compound & symmetry & system & method & result \\
\hline
rhombohedral V$_{2}$CAs$_{2}$ & R$\bar{3}$m, no. 166 & +1.5% biaxial strain in the (0001) plane, other dimensions held & r2SCAN+D3(BJ) & mean nearest-neighbor separation 2.264 Å; distance from arsenic to the closest atom in its first coordination shell 2.582 Å; distance from arsenic to the furthest atom in its first coordination sphere 2.582 Å \\
tetragonal Sr$_{2}$MoO$_{5}$ & I4mm, no. 107 & on the lattice of Ba2MoO5 & HSE06 & mean nearest-neighbor separation 1.989 Å; average distance from the Sr site to its 4 nearest neighbors 2.471 Å \\
Cd2Hg4S3Se3 & Cm & -2.4% biaxial strain in the (100) plane, other dimensions held & r²SCAN & mean nearest-neighbor separation 2.555 Å; distance from cadmium to the closest atom in its first coordination shell 2.514 Å; distance from cadmium to the furthest atom in its first coordination sphere 2.612 Å \\
PbAg2C2O6 & P-3 & on the lattice of CaAg2C2O6 & r2SCAN+rVV10 & mean nearest-neighbor separation 1.568 Å; average distance from the Pb site to its 6 nearest neighbors 2.470 Å \\